Relaxed structures from a DFT study of atomic N adsorbed on Ge(100)-(2×1), with one SH and one H on each dimer, and every SH on the same side of the row

They can include metastable forms and reference structures, such as a clean host or a free molecule. Learned potentials proposed many of the starting structures, and made any amorphous part.

A slab (Ge56H24NS4, net moment 1 μB), relaxed in r2SCAN+rVV10 with the first 32 atoms held:
85
Lattice="11.3135 0 0 0 11.3135 0 0 0 29" pbc="T T F"
H 3.677 0.849 5.008
H 9.332 0.846 5.002
H 4.809 1.98 5.006
H 10.468 1.982 5.001
H 0.847 3.673 5.001
H 6.505 3.678 5.008
H 1.982 4.81 5.002
H 7.637 4.81 5.006
H 3.675 6.502 5
H 9.333 6.506 5.008
H 4.812 7.638 5.001
H 10.465 7.64 5.005
H 0.85 9.334 5.009
H 6.503 9.33 5.001
H 1.98 10.467 5.006
H 7.641 10.466 5
Ge 2.828 0 5.938
Ge 8.485 0 5.938
Ge 0 2.828 5.938
Ge 5.657 2.828 5.938
Ge 2.828 5.657 5.938
Ge 8.485 5.657 5.938
Ge 0 8.485 5.938
Ge 5.657 8.485 5.938
Ge 1.414 1.414 7.353
Ge 7.071 1.414 7.353
Ge 4.243 4.243 7.353
Ge 9.899 4.243 7.353
Ge 1.414 7.071 7.353
Ge 7.071 7.071 7.353
Ge 4.243 9.899 7.353
Ge 9.899 9.899 7.353
Ge 11.294 0.011 8.764
Ge 2.808 2.849 8.762
Ge 8.504 2.814 8.759
Ge 0.025 5.631 8.755
Ge 5.645 5.677 8.765
Ge 2.841 8.467 8.756
Ge 8.458 8.512 8.762
Ge 5.676 11.295 8.757
Ge 4.244 1.412 10.09
Ge 7.081 4.246 10.11
Ge 9.902 7.07 10.073
Ge 1.406 9.884 10.109
Ge 9.89 1.409 10.235
Ge 4.238 7.076 10.231
Ge 1.416 4.244 10.252
Ge 7.065 9.909 10.255
Ge 5.666 2.817 11.464
Ge 8.522 5.671 11.476
Ge 11.301 8.446 11.481
Ge 2.835 11.302 11.459
Ge 8.475 0.018 11.71
Ge 11.303 2.818 11.688
Ge 2.835 5.672 11.696
Ge 5.625 8.502 11.696
Ge 1.478 1.336 12.979
Ge 6.992 1.493 13.039
Ge 4.313 4.173 12.983
Ge 9.829 4.294 13.008
Ge 7.111 6.996 12.956
Ge 1.349 7.132 13.023
Ge 9.968 9.834 12.978
Ge 4.157 9.979 13.038
Ge 3.345 2.298 14.23
Ge 6.18 5.13 14.245
Ge 0.519 10.781 14.248
Ge 5.122 0.534 14.289
Ge 7.963 3.358 14.286
Ge 2.297 9.002 14.292
Ge 11.056 5.903 14.428
Ge 8.754 8.188 14.352
N 9.78 6.954 15.188
H 0.467 5.151 15.554
H 8.323 3.01 15.736
H 2.652 8.649 15.743
H 5.418 0.234 15.761
S 7.522 9.252 15.903
S 11.031 0.046 16.258
S 2.624 2.8 16.298
S 5.435 5.721 16.271
H 8.597 9.749 16.545
H 6.569 6.361 16.622
H 0.883 0.537 16.725
H 3.831 3.186 16.753

A slab (Ge56H24NS4, net moment 1 μB), relaxed in r2SCAN+rVV10 with the first 32 atoms held:
85
Lattice="11.3135 0 0 0 11.3135 0 0 0 29" pbc="T T F"
H 3.677 0.849 5.008
H 9.332 0.846 5.002
H 4.809 1.98 5.006
H 10.468 1.982 5.001
H 0.847 3.673 5.001
H 6.505 3.678 5.008
H 1.982 4.81 5.002
H 7.637 4.81 5.006
H 3.675 6.502 5
H 9.333 6.506 5.008
H 4.812 7.638 5.001
H 10.465 7.64 5.005
H 0.85 9.334 5.009
H 6.503 9.33 5.001
H 1.98 10.467 5.006
H 7.641 10.466 5
Ge 2.828 0 5.938
Ge 8.485 0 5.938
Ge 0 2.828 5.938
Ge 5.657 2.828 5.938
Ge 2.828 5.657 5.938
Ge 8.485 5.657 5.938
Ge 0 8.485 5.938
Ge 5.657 8.485 5.938
Ge 1.414 1.414 7.353
Ge 7.071 1.414 7.353
Ge 4.243 4.243 7.353
Ge 9.899 4.243 7.353
Ge 1.414 7.071 7.353
Ge 7.071 7.071 7.353
Ge 4.243 9.899 7.353
Ge 9.899 9.899 7.353
Ge 11.294 0.012 8.765
Ge 2.808 2.848 8.762
Ge 8.505 2.814 8.756
Ge 0.027 5.63 8.755
Ge 5.645 5.676 8.764
Ge 2.841 8.468 8.759
Ge 8.457 8.513 8.761
Ge 5.674 11.295 8.758
Ge 4.24 1.411 10.093
Ge 7.084 4.246 10.106
Ge 9.9 7.068 10.069
Ge 1.409 9.889 10.113
Ge 9.896 1.417 10.233
Ge 4.246 7.082 10.233
Ge 1.415 4.239 10.254
Ge 7.062 9.907 10.254
Ge 5.666 2.821 11.459
Ge 8.522 5.667 11.473
Ge 11.296 8.447 11.475
Ge 2.835 11.304 11.471
Ge 8.468 0.03 11.697
Ge 11.304 2.817 11.7
Ge 2.84 5.671 11.688
Ge 5.636 8.499 11.707
Ge 1.483 1.338 12.999
Ge 6.983 1.492 13.037
Ge 4.315 4.176 12.981
Ge 9.842 4.31 13.012
Ge 7.134 7.001 12.968
Ge 1.357 7.138 13.008
Ge 9.971 9.855 12.956
Ge 4.165 9.982 13.043
Ge 3.344 2.32 14.249
Ge 6.206 5.116 14.236
Ge 5.112 0.545 14.298
Ge 7.98 3.348 14.278
Ge 8.774 8.21 14.347
Ge 2.291 9.011 14.281
Ge 0.509 10.79 14.262
Ge 11.062 5.915 14.43
N 9.97 7.153 15.195
H 0.497 5.182 15.551
H 8.323 3.01 15.735
H 2.645 8.637 15.729
H 5.427 0.242 15.765
S 7.655 9.404 15.889
H 4.702 6.416 16.093
S 11.188 0.167 16.289
S 2.671 2.893 16.304
S 5.738 5.609 16.389
H 3.763 3.651 16.546
H 7.178 8.298 16.495
H 10.374 10.425 16.504

A slab (Ge56H24NS4, net moment 1 μB), relaxed in r2SCAN+rVV10 with the first 32 atoms held:
85
Lattice="11.3135 0 0 0 11.3135 0 0 0 29" pbc="T T F"
H 3.677 0.849 5.008
H 9.332 0.846 5.002
H 4.809 1.98 5.006
H 10.468 1.982 5.001
H 0.847 3.673 5.001
H 6.505 3.678 5.008
H 1.982 4.81 5.002
H 7.637 4.81 5.006
H 3.675 6.502 5
H 9.333 6.506 5.008
H 4.812 7.638 5.001
H 10.465 7.64 5.005
H 0.85 9.334 5.009
H 6.503 9.33 5.001
H 1.98 10.467 5.006
H 7.641 10.466 5
Ge 2.828 0 5.938
Ge 8.485 0 5.938
Ge 0 2.828 5.938
Ge 5.657 2.828 5.938
Ge 2.828 5.657 5.938
Ge 8.485 5.657 5.938
Ge 0 8.485 5.938
Ge 5.657 8.485 5.938
Ge 1.414 1.414 7.353
Ge 7.071 1.414 7.353
Ge 4.243 4.243 7.353
Ge 9.899 4.243 7.353
Ge 1.414 7.071 7.353
Ge 7.071 7.071 7.353
Ge 4.243 9.899 7.353
Ge 9.899 9.899 7.353
Ge 8.519 2.789 8.742
Ge 2.827 8.482 8.745
Ge 11.291 0.019 8.758
Ge 2.827 2.845 8.762
Ge 0.025 5.635 8.769
Ge 5.626 5.687 8.762
Ge 8.468 8.492 8.762
Ge 5.674 11.301 8.773
Ge 7.077 4.22 10.044
Ge 4.261 1.437 10.134
Ge 9.887 7.054 10.113
Ge 1.402 9.905 10.103
Ge 1.454 4.251 10.246
Ge 4.204 7.1 10.226
Ge 7.065 9.882 10.243
Ge 9.903 1.404 10.252
Ge 8.463 5.593 11.449
Ge 2.83 0.005 11.464
Ge 5.706 2.872 11.497
Ge 11.296 8.482 11.468
Ge 0.041 2.828 11.666
Ge 2.83 5.701 11.726
Ge 5.596 8.508 11.693
Ge 8.477 11.287 11.696
Ge 6.933 6.827 12.912
Ge 1.537 1.392 12.998
Ge 7.006 1.463 13.018
Ge 9.87 4.282 12.968
Ge 4.511 4.398 13.02
Ge 1.314 7.167 13.037
Ge 9.914 9.775 13.017
Ge 4.145 10.003 13.046
N 5.844 5.528 13.82
Ge 8.858 7.83 14.229
Ge 5.126 0.567 14.301
Ge 3.428 2.438 14.274
Ge 10.75 6.159 14.262
Ge 2.273 9.036 14.291
Ge 0.499 10.813 14.272
Ge 8.344 3.003 14.364
Ge 6.954 4.879 15.178
H 9.078 2.323 15.53
H 5.502 0.203 15.745
H 11.077 5.79 15.717
H 2.632 8.677 15.741
S 2.375 2.721 16.228
S 8.379 8.624 16.285
S 11.235 0.07 16.36
H 10.405 10.326 16.492
H 4.755 5.226 16.645
H 8.226 7.409 16.846
H 3.496 2.982 16.934
S 5.647 4.252 16.903

A slab (Ge56H24NS4, net moment 1 μB), relaxed in r2SCAN+rVV10 with the first 32 atoms held:
85
Lattice="11.3135 0 0 0 11.3135 0 0 0 29" pbc="T T F"
H 3.677 0.849 5.008
H 9.332 0.846 5.002
H 4.809 1.98 5.006
H 10.468 1.982 5.001
H 0.847 3.673 5.001
H 6.505 3.678 5.008
H 1.982 4.81 5.002
H 7.637 4.81 5.006
H 3.675 6.502 5
H 9.333 6.506 5.008
H 4.812 7.638 5.001
H 10.465 7.64 5.005
H 0.85 9.334 5.009
H 6.503 9.33 5.001
H 1.98 10.467 5.006
H 7.641 10.466 5
Ge 2.828 0 5.938
Ge 8.485 0 5.938
Ge 0 2.828 5.938
Ge 5.657 2.828 5.938
Ge 2.828 5.657 5.938
Ge 8.485 5.657 5.938
Ge 0 8.485 5.938
Ge 5.657 8.485 5.938
Ge 1.414 1.414 7.353
Ge 7.071 1.414 7.353
Ge 4.243 4.243 7.353
Ge 9.899 4.243 7.353
Ge 1.414 7.071 7.353
Ge 7.071 7.071 7.353
Ge 4.243 9.899 7.353
Ge 9.899 9.899 7.353
Ge 11.294 0.02 8.763
Ge 2.815 2.848 8.765
Ge 8.516 2.8 8.753
Ge 0.013 5.637 8.758
Ge 5.629 5.685 8.759
Ge 2.845 8.47 8.759
Ge 8.466 8.496 8.765
Ge 5.674 11.299 8.757
Ge 4.25 1.414 10.109
Ge 7.077 4.24 10.063
Ge 9.895 7.058 10.11
Ge 1.415 9.903 10.099
Ge 1.411 4.246 10.237
Ge 7.061 9.898 10.232
Ge 9.905 1.413 10.255
Ge 4.232 7.08 10.25
Ge 5.7 2.838 11.462
Ge 8.471 5.617 11.474
Ge 0.008 8.474 11.466
Ge 2.834 11.311 11.479
Ge 0.008 2.84 11.707
Ge 2.801 5.672 11.698
Ge 5.64 8.507 11.7
Ge 8.475 11.302 11.688
Ge 4.296 4.162 12.94
Ge 1.486 1.351 13.017
Ge 7.009 1.472 13.002
Ge 9.826 4.303 13.021
Ge 7.139 7.013 12.957
Ge 1.336 7.152 13.04
Ge 9.968 9.828 12.985
Ge 4.158 9.97 13.041
Ge 3.386 2.299 14.25
Ge 9.005 7.955 14.236
Ge 5.151 0.517 14.275
Ge 5.922 5.377 14.333
Ge 10.781 6.173 14.282
Ge 2.287 9.019 14.301
Ge 0.515 10.791 14.259
Ge 8.208 3.087 14.437
N 6.992 4.205 15.204
H 8.94 2.343 15.562
H 5.507 0.185 15.73
H 11.126 5.823 15.737
S 4.787 6.614 15.826
H 2.582 8.718 15.771
H 3.879 5.651 16.088
S 11.287 0.149 16.323
S 2.83 2.919 16.336
S 8.388 8.686 16.266
H 10.599 10.341 16.618
H 4.113 3.094 16.71
H 7.94 7.489 16.695

A slab (Ge56H24NS4, net moment 1 μB), relaxed in r2SCAN+rVV10 with the first 32 atoms held:
85
Lattice="11.3135 0 0 0 11.3135 0 0 0 29" pbc="T T F"
H 3.677 0.849 5.008
H 9.332 0.846 5.002
H 4.809 1.98 5.006
H 10.468 1.982 5.001
H 0.847 3.673 5.001
H 6.505 3.678 5.008
H 1.982 4.81 5.002
H 7.637 4.81 5.006
H 3.675 6.502 5
H 9.333 6.506 5.008
H 4.812 7.638 5.001
H 10.465 7.64 5.005
H 0.85 9.334 5.009
H 6.503 9.33 5.001
H 1.98 10.467 5.006
H 7.641 10.466 5
Ge 2.828 0 5.938
Ge 8.485 0 5.938
Ge 0 2.828 5.938
Ge 5.657 2.828 5.938
Ge 2.828 5.657 5.938
Ge 8.485 5.657 5.938
Ge 0 8.485 5.938
Ge 5.657 8.485 5.938
Ge 1.414 1.414 7.353
Ge 7.071 1.414 7.353
Ge 4.243 4.243 7.353
Ge 9.899 4.243 7.353
Ge 1.414 7.071 7.353
Ge 7.071 7.071 7.353
Ge 4.243 9.899 7.353
Ge 9.899 9.899 7.353
Ge 11.293 0.02 8.768
Ge 2.808 2.847 8.764
Ge 8.514 2.8 8.754
Ge 0.023 5.631 8.76
Ge 5.635 5.68 8.763
Ge 2.847 8.468 8.759
Ge 8.466 8.506 8.764
Ge 5.676 11.291 8.759
Ge 4.241 1.407 10.093
Ge 7.075 4.231 10.073
Ge 9.903 7.074 10.091
Ge 1.417 9.903 10.102
Ge 9.901 1.417 10.263
Ge 1.409 4.238 10.254
Ge 4.237 7.079 10.251
Ge 7.076 9.909 10.25
Ge 5.677 2.814 11.445
Ge 8.503 5.62 11.442
Ge 0.013 8.472 11.466
Ge 2.843 11.303 11.479
Ge 8.478 0.01 11.729
Ge 11.31 2.834 11.734
Ge 2.818 5.663 11.707
Ge 5.65 8.499 11.712
Ge 4.342 4.183 12.948
Ge 7.157 6.991 12.94
Ge 1.502 1.348 13.014
Ge 6.995 1.51 13.043
Ge 9.818 4.325 13.044
Ge 1.334 7.131 13.034
Ge 9.975 9.823 12.996
Ge 4.179 9.977 13.05
Ge 5.136 0.541 14.302
Ge 3.38 2.344 14.266
Ge 7.954 3.375 14.312
Ge 6.152 5.157 14.333
Ge 10.781 6.186 14.31
Ge 8.99 7.954 14.262
Ge 2.299 8.981 14.315
Ge 0.545 10.779 14.271
H 5.504 0.186 15.749
H 8.342 2.983 15.744
H 11.14 5.813 15.751
N 2.502 8.481 16.072
S 5.535 5.956 16.213
H 3.233 7.786 16.203
S 8.284 8.679 16.247
S 0.056 0.132 16.349
S 2.74 3.063 16.278
H 3.699 4.023 16.337
H 7.465 7.609 16.44
H 2.682 9.264 16.692
H 11.021 10.213 16.771

A slab (Ge56H24S4), relaxed in r2SCAN+rVV10 with the first 32 atoms held:
84
Lattice="11.3135 0 0 0 11.3135 0 0 0 29" pbc="T T F"
H 3.677 0.849 5.008
H 9.332 0.846 5.002
H 4.809 1.98 5.006
H 10.468 1.982 5.001
H 0.847 3.673 5.001
H 6.505 3.678 5.008
H 1.982 4.81 5.002
H 7.637 4.81 5.006
H 3.675 6.502 5
H 9.333 6.506 5.008
H 4.812 7.638 5.001
H 10.465 7.64 5.005
H 0.85 9.334 5.009
H 6.503 9.33 5.001
H 1.98 10.467 5.006
H 7.641 10.466 5
Ge 2.828 0 5.938
Ge 8.485 0 5.938
Ge 0 2.828 5.938
Ge 5.657 2.828 5.938
Ge 2.828 5.657 5.938
Ge 8.485 5.657 5.938
Ge 0 8.485 5.938
Ge 5.657 8.485 5.938
Ge 1.414 1.414 7.353
Ge 7.071 1.414 7.353
Ge 4.243 4.243 7.353
Ge 9.899 4.243 7.353
Ge 1.414 7.071 7.353
Ge 7.071 7.071 7.353
Ge 4.243 9.899 7.353
Ge 9.899 9.899 7.353
Ge 11.291 0.021 8.761
Ge 8.506 2.807 8.757
Ge 2.807 2.85 8.761
Ge 0.021 5.636 8.757
Ge 5.635 5.679 8.762
Ge 2.849 8.464 8.757
Ge 8.463 8.507 8.761
Ge 5.678 11.292 8.757
Ge 4.242 1.41 10.087
Ge 7.071 4.239 10.087
Ge 9.899 7.067 10.087
Ge 1.414 9.896 10.087
Ge 9.898 1.418 10.252
Ge 1.413 4.246 10.252
Ge 4.241 7.075 10.252
Ge 7.069 9.903 10.252
Ge 5.664 2.816 11.452
Ge 8.493 5.645 11.452
Ge 0.007 8.473 11.452
Ge 2.836 11.302 11.452
Ge 8.478 0.009 11.71
Ge 11.307 2.837 11.71
Ge 2.821 5.666 11.71
Ge 5.65 8.494 11.711
Ge 1.489 1.338 12.982
Ge 6.991 1.491 13.025
Ge 4.318 4.167 12.982
Ge 9.82 4.32 13.025
Ge 7.146 6.995 12.983
Ge 1.335 7.148 13.025
Ge 9.975 9.824 12.983
Ge 4.163 9.976 13.026
Ge 3.356 2.296 14.243
Ge 6.184 5.124 14.243
Ge 9.012 7.952 14.243
Ge 0.528 10.78 14.243
Ge 5.133 0.522 14.287
Ge 7.962 3.35 14.287
Ge 10.79 6.179 14.287
Ge 2.305 9.007 14.287
H 5.484 0.17 15.739
H 8.312 2.998 15.739
H 11.142 5.826 15.739
H 2.655 8.655 15.739
S 11.066 0.013 16.279
S 2.579 2.842 16.278
S 5.407 5.67 16.278
S 8.237 8.497 16.279
H 0.923 0.509 16.726
H 3.749 3.344 16.722
H 6.577 6.168 16.725
H 9.407 8.996 16.725
